DFT results

Calculations on a Ga atom (bonded to 4 O; 3.67 Å from the defect) at interstitial H (charge -1; as a hydroxyl; nearest metals Ga at 2.4 Å, Ga at 2.7 Å, In at 2.7 Å, Ga at 2.8 Å and In at 3.2 Å) in amorphous In-Ga mixed oxide with a molar In-to-Ga ratio of 1:5 with DFT (r2SCAN) (remark: such values missed their lab check; a learned potential made the glass; it may ionize in a larger cell; metals trap two of the electrons, and in HSE06 such forms are almost never as stable as charge +1) yield a quadrupole interaction constant C_Q of the ⁷¹Ga nucleus of 32.4 MHz and an asymmetry η<sub>Q</sub> of the quadrupole coupling tensor of 0.56.
With LAK on r2SCAN geometries, we obtain for a Ga atom (bonded to 5 O at 1.87 to 1.95 Å) in amorphous Ga-Zn mixed oxide with a molar Ga-to-Zn ratio of 2:1 (quenched structure 5, no defects) (remark: such values missed their lab check; a learned potential made the glass; the sign means little, as η is near 1) a quadrupole interaction constant C_Q of the ⁷¹Ga nucleus of -11.5 MHz.
Calculations on a Ga atom (bonded to 4 O at 1.82 to 1.88 Å) in amorphous multicomponent oxide with In, Ga and Zn cations in a mole ratio of 4:1:1 (quenched structure 5, no defects) with r2SCAN with semicore states (remark: such values missed their lab check; a learned potential made the glass) yield a quadrupole interaction constant C_Q of the ⁷¹Ga nucleus of 16.3 MHz.
With LAK on r2SCAN geometries, we obtain for a Ga atom (bonded to 6 O; 3.80 Å from the defect) at an O vacancy (charge 0; the missing O was bonded to 4 In; nearest metals In at 1.6 Å, In at 2.2 Å, In at 2.2 Å, In at 2.6 Å and In at 3.6 Å) in amorphous In-Ga mixed oxide with a molar In-to-Ga ratio of 2:1 (remark: such values missed their lab check; a learned potential made the glass) a quadrupole interaction constant C_Q of the ⁷¹Ga nucleus of -15.9 MHz.
With r2SCAN with semicore states, we obtain for a Ga atom (bonded to 5 O at 1.87 to 2.04 Å) (the higher in coupling of 2 such) in amorphous Ga-Zn mixed oxide with a molar Ga-to-Zn ratio of 5:1 (quenched structure 7, no defects) (remark: such values missed their lab check; a learned potential made the glass) a quadrupole interaction constant C_Q of the ⁷¹Ga nucleus of 8.0 MHz.
With DFT (r2SCAN), we obtain for a Ga atom (bonded to 5 O; 1.99 Å from the defect) at an O vacancy with one H 3.9 Å away (charge -1; as H on metal; the missing O was bonded to 1 Ga and 3 Zn; the metals nearest to the vacant site are Ga at 1.6 Å, Zn at 1.6 Å, Ga at 2.0 Å, Ga at 3.2 Å and Ga at 3.3 Å) in amorphous In-Ga-Zn oxide (In:Ga:Zn = 1:3:2) (remark: such values missed their lab check; a learned potential made the glass; it may ionize in a larger cell; metals trap two of the electrons, and in HSE06 such forms are almost never as stable as charge +1) a quadrupole interaction constant C_Q of the ⁷¹Ga nucleus of -15.5 MHz and an asymmetry η<sub>Q</sub> of the quadrupole coupling tensor of 0.84.
Calculations on a Ga atom (bonded to 4 O at 1.82 to 1.92 Å) in amorphous In-Ga oxide (In:Ga = 1:2) (defect-free, quenched sample 8) with r2SCAN with semicore states (remark: such values missed their lab check; a learned potential made the glass) yield a quadrupole interaction constant C_Q of the ⁷¹Ga nucleus of -16.1 MHz.
With DFT (r2SCAN), we obtain for a Ga atom (bonded to 5 O; 3.56 Å from the defect) at an O vacancy (charge +2; the missing O was bonded to 3 In and 1 Zn; nearest metals Zn at 2.0 Å, In at 2.2 Å, In at 2.6 Å, Zn at 2.8 Å and In at 3.2 Å) in amorphous multicomponent oxide with In, Ga and Zn cations in a mole ratio of 2:1:2 (remark: such values missed their lab check; a learned potential made the glass) a quadrupole interaction constant C_Q of the ⁷¹Ga nucleus of -15.2 MHz and an asymmetry η<sub>Q</sub> of the quadrupole coupling tensor of 0.89.
With LAK on r2SCAN geometries, we obtain for a Ga atom (with a share of the trapped electrons; neighbours O at 1.88, 2.01, 2.02 and 2.04 Å; nearest metal Ga at 2.64 Å; 1.94 Å from the defect) at an O vacancy with one H 2.1 Å away (charge -1; as H on metal; the missing O was bonded to 2 Ga and 1 Zn; the metals nearest to the vacant site are Ga at 1.6 Å, Zn at 1.9 Å, Ga at 1.9 Å, Ga at 2.7 Å and Zn at 3.4 Å) in amorphous In-Ga-Zn oxide (In:Ga:Zn = 2:1:1) (remark: such values missed their lab check; a learned potential made the glass; it may ionize in a larger cell; metals trap two of the electrons, and in HSE06 such forms are almost never as stable as charge +1) a quadrupole interaction constant C_Q of the ⁷¹Ga nucleus of 20.7 MHz and an asymmetry η<sub>Q</sub> of the quadrupole coupling tensor of 0.88.
Calculations on a Ga atom (bonded to 5 O; 3.10 Å from the defect) at interstitial H (charge -1; as a hydroxyl; nearest metals Ga at 2.3 Å, Ga at 2.5 Å, Ga at 2.7 Å, Ga at 2.8 Å and Ga at 3.0 Å) in am-Ga<sub>2</sub>O<sub>3</sub> with HSE06 on r2SCAN geometries (remark: such values missed their lab check; a learned potential made the glass; metals trap two of the electrons; includes a lasting rearrangement of the glass) yield a quadrupole interaction constant C_Q of the ⁷¹Ga nucleus of -12.2 MHz.
Calculations on a Ga atom (neighbours O at 1.80, 1.85, 1.87 and 1.89 Å; nearest metal Ga at 3.25 Å; 2.45 Å from the defect) at interstitial H (charge +1; as a hydroxyl; nearest metals In at 2.5 Å, Ga at 2.5 Å, Zn at 2.9 Å, In at 2.9 Å and In at 3.1 Å) in amorphous In-Ga-Zn oxide (In:Ga:Zn = 5:1:3) with LAK on r2SCAN geometries (remark: such values missed their lab check; a learned potential made the glass; includes a lasting rearrangement of the glass) yield a quadrupole interaction constant C_Q of the ⁷¹Ga nucleus of -15.5 MHz and an asymmetry η<sub>Q</sub> of the quadrupole coupling tensor of 0.65.
With r2SCAN with semicore states, we obtain for a Ga atom (bonded to 4 O at 1.82 to 1.91 Å) in amorphous multicomponent oxide with In, Ga and Zn cations in a mole ratio of 10:1:1 (quenched structure 7, no defects) (remark: such values missed their lab check; a learned potential made the glass) a quadrupole interaction constant C_Q of the ⁷¹Ga nucleus of 19.6 MHz.